{"compound": "Ga₅In₂P₄As₃", "space_group": "#8", "method": "HSE06", "calculated lowest direct bandgap [eV]": 1.453, "mh* (harmonic average over directions) [m_e]": 0.198}
{"compound": "BiAlSr₂O₆", "space_group": "#87", "method": "HSE06", "calculated lowest direct bandgap [eV]": 2.400}
{"compound": "NaGeP", "space_group": "#186", "method": "WC", "calculated lowest direct bandgap [eV]": 1.330}
{"compound": "LuGe₂TaO₈", "space_group": "#82", "method": "r2SCAN+D3(BJ)-ATM", "calculated lowest direct bandgap [eV]": 3.992}